DFT results

[DD-r2SCAN] β-silicon nitride (P63/m, No. 176), Nb-on-Si substitution, spin state with total moment 0 μB for defect charge -3 and 1 μB for defect charge -4, metastable form of the defect at charge -3 (remark: one charge is never the lowest (negative U); an unsure charge correction; such values missed their lab check): structural relaxation energy of the q = -3 state from the atomic positions of the q = -4 state = 0.79 eV, HR factor, q = -3, starting at the q = -4 geometry = 15, effective phonon energy at charge -3, -3/-4 configuration coordinate = 44 meV, structural relaxation energy of the q = -4 state from the atomic positions of the q = -3 state = 0.78 eV, HR factor, q = -4, starting at the q = -3 geometry = 15, effective phonon energy at charge -4, -3/-4 configuration coordinate = 44 meV
[r2SCAN meta-GGA] quartz (silica) (P3221, No. 154), Mg-on-Si substitution paired with a Sn-on-Si substitution, spin state with total moment 1 μB for defect charge -1 and 0 μB for defect charge -2, metastable form of the defect at charge -2 (remark: such values missed their lab check): structural relaxation energy of the q = -1 state from the atomic positions of the q = -2 state = 0.89 eV, HR factor, q = -1, starting at the q = -2 geometry = 29, effective phonon energy at charge -1, -1/-2 configuration coordinate = 21 meV, structural relaxation energy of the q = -2 state from the atomic positions of the q = -1 state = 1.46 eV, HR factor, q = -2, starting at the q = -1 geometry = 53, effective phonon energy at charge -2, -1/-2 configuration coordinate = 22 meV
[DD-r2SCAN] monoclinic hafnium oxide, F at an interstitial site, spin state with total moment 1 μB for defect charge 0 and 0 μB for defect charge -1, metastable form of the defect at charge 0 (remark: such values missed their lab check): structural relaxation energy of the q = 0 state from the atomic positions of the q = -1 state = 1.47 eV, HR factor, q = 0, starting at the q = -1 geometry = 45, effective phonon energy at charge 0, 0/-1 configuration coordinate = 29 meV, structural relaxation energy of the q = -1 state from the atomic positions of the q = 0 state = 1.72 eV, HR factor, q = -1, starting at the q = 0 geometry = 50, effective phonon energy at charge -1, 0/-1 configuration coordinate = 31 meV
[HSE06 hybrid DFT] diamond cubic silicon (Fd-3m, No. 227), Mn substitutional, M_tot = 4 μ_B at q = -1, M_tot = 5 μ_B at q = -2 (remark: such values missed their lab check): structural relaxation energy of the q = -1 state from the atomic positions of the q = -2 state = 0.10 eV, HR factor, q = -1, starting at the q = -2 geometry = 5.2, effective phonon energy at charge -1, -1/-2 configuration coordinate = 19 meV, structural relaxation energy of the q = -2 state from the atomic positions of the q = -1 state = 0.10 eV, HR factor, q = -2, starting at the q = -1 geometry = 5.2, effective phonon energy at charge -2, -1/-2 configuration coordinate = 19 meV